Calculated properties

* PbGe$_{7}$ (#25): PET-OMat-S (machine-learned potential) cell volume per atom 26.2 A^3/atom